When the reaction 1/2 H2(g) → H(surface) on reconstructed clean β-Si₃N₄(0001) surface after adsorption of 5.3 H/nm² (1.50 nm² cell) is calculated with RPBE//r2SCAN+rVV10 (remark: not checked against measurements; a rebuilt layer, which a real surface needn't reach; its edge-sharing tetrahedra may be unusually reactive), the ΔE_r averaged over coverage from 0 to this value is -1.13 eV and the average reaction energy from 4.0 per nm² to this coverage is -0.80 eV.